Calculated properties

the transition state of the gas-phase ligand exchange Sb(N(CH3)2)3 + SiH2Cl2 → Sb(N(CH3)2)2Cl + SiH2ClN(CH3)2, singlet path
functional: ωB97X-D3(BJ)
breaking antimony–nitrogen bond distance: 2.22 Å
Mayer bond order of the breaking Sb–N bond: 0.55
breaking silicon–chlorine bond distance: 2.32 Å
Mayer bond order of the breaking Si–Cl bond: 0.72
forming Sb–Cl bond length: 2.88 Å
BO_Mayer(Sb–Cl) of the forming bond: 0.27